DFT results

SbO(SO4)F (P2_1/c, No. 14)
functional: r2SCAN+rVV10
calculated density: 3.97 g/cc
energy above the lowest-energy combination of other phases: -44 meV per atom
cohesive energy: 4.16 eV per atom

Hf3Ir2CuInSb2 (Imm2, No. 44)
functional: r²SCAN
calculated density: 12.05 g/cc
energy above the lowest-energy combination of other phases: 28 meV per atom
cohesive energy: 5.72 eV per atom

NaCu2ScSi2Se6 (C2)
functional: r2SCAN+rVV10
calculated density: 4.24 g/cc
energy above the lowest-energy combination of other phases: 56 meV per atom
cohesive energy: 4.10 eV per atom

Sb9Te (R-3m)
functional: r2SCAN+D4
calculated density: 6.72 g/cc
energy above the lowest-energy combination of other phases: 54 meV per atom
DOS at the Fermi level: 0.47 per eV per atom

Ta2BSb (Cmcm, No. 63)
functional: r²SCAN
calculated density: 12.93 g/cc
energy above the lowest-energy combination of other phases: 167 meV per atom
cohesive energy: 6.49 eV per atom
DOS at the Fermi level: 0.26 per eV per atom

GaIr2O6 (P321, No. 150)
functional: r²SCAN
calculated density: 9.95 g/cc
energy above the lowest-energy combination of other phases: 72 meV per atom
cohesive energy: 4.94 eV per atom
DOS at the Fermi level: 0.47 per eV per atom

Al3Si11C10N4 (P-4m2, No. 115)
functional: GGA-PBEsol
calculated density: 3.27 g/cc
energy above the lowest-energy combination of other phases: 42 meV per atom
DOS at the Fermi level: 0.06 per eV per atom

Nb3Ag (C2/m, No. 12)
functional: r²SCAN
calculated density: 8.99 g/cc
energy above the lowest-energy combination of other phases: 21 meV per atom
cohesive energy: 5.52 eV per atom
DOS at the Fermi level: 1.11 per eV per atom

Cs7Sc15S24 (P-31m, No. 162)
functional: r2SCAN+rVV10
calculated density: 3.51 g/cc
cohesive energy: 5.17 eV per atom
DOS at the Fermi level: 0.228 per eV per atom

Ho2S3 (R-3c, No. 167)
functional: HSE
calculated density: 5.69 g/cc
energy above the lowest-energy combination of other phases: 23 meV per atom
measured: Ho2S3 (monoclinic, P21/m): density 5.92 g/cm³

Sc4InSe6 (Cmcm, No. 63)
functional: r²SCAN
calculated density: 4.94 g/cc
energy above the lowest-energy combination of other phases: 114 meV per atom
cohesive energy: 4.74 eV per atom
DOS at the Fermi level: 0.28 per eV per atom

Ti6TlB11 (Cmmm, No. 65)
functional: r²SCAN
calculated density: 5.66 g/cc
energy above the lowest-energy combination of other phases: 33 meV per atom
cohesive energy: 6.46 eV per atom
DOS at the Fermi level: 0.15 per eV per atom

ZrRhSb (Pnma, No. 62)
functional: r²SCAN
calculated density: 9.15 g/cc
energy above the lowest-energy combination of other phases: 235 meV per atom
cohesive energy: 5.46 eV per atom
DOS at the Fermi level: 0.08 per eV per atom

Sn3Ge19Si4 (C2, No. 5)
functional: r2SCAN+rVV10
calculated density: 5.05 g/cc
energy above the lowest-energy combination of other phases: 29 meV per atom
cohesive energy: 4.08 eV per atom

BaSrCeO4 (Pnma, No. 62)
functional: r²SCAN
calculated density: 5.88 g/cc
energy above the lowest-energy combination of other phases: 52 meV per atom
cohesive energy: 5.99 eV per atom

La12TiPd12Sn11 (Amm2, No. 38)
functional: r²SCAN
calculated density: 8.25 g/cc
energy above the lowest-energy combination of other phases: 25 meV per atom
cohesive energy: 4.74 eV per atom
DOS at the Fermi level: 0.32 per eV per atom

SiTeS (P2_1/c, No. 14)
functional: r2SCAN+rVV10
calculated density: 3.57 g/cc
energy above the lowest-energy combination of other phases: 28 meV per atom
cohesive energy: 3.86 eV per atom

Ca2ErTaO6 (Pc, No. 7)
functional: HSE
calculated density: 6.70 g/cc
energy above the lowest-energy combination of other phases: 21 meV per atom

RbSc4Zr3N8 (R-3m, No. 166)
functional: r²SCAN
calculated density: 5.31 g/cc
energy above the lowest-energy combination of other phases: 18 meV per atom
cohesive energy: 6.41 eV per atom
DOS at the Fermi level: 0.08 per eV per atom

LiCr4Rh(CO)20(C2HNF2)3(CN)F2 (P1, No. 1)
functional: r2SCAN+rVV10
calculated density: 2.19 g/cc
energy above the lowest-energy combination of other phases: 535 meV per atom
cohesive energy: 5.44 eV per atom

CsSc4Zr2N7 (R-3m, No. 166)
functional: r²SCAN
calculated density: 5.35 g/cc
energy above the lowest-energy combination of other phases: 32 meV per atom
cohesive energy: 6.24 eV per atom

Bi3OTe3 (P63/m)
functional: r2SCAN+rVV10
calculated density: 7.51 g/cc
energy above the lowest-energy combination of other phases: 133 meV per atom
cohesive energy: 2.96 eV per atom
DOS at the Fermi level: 0.17 per eV per atom

LiCu5Mg3Zn4Al4Se16 (P1)
functional: r²SCAN
calculated density: 4.55 g/cc
cohesive energy: 3.51 eV per atom

Zr37N38 (R-3, No. 148)
functional: r²SCAN
calculated density: 7.10 g/cc
energy above the lowest-energy combination of other phases: 9 meV per atom
cohesive energy: 7.16 eV per atom
DOS at the Fermi level: 0.27 per eV per atom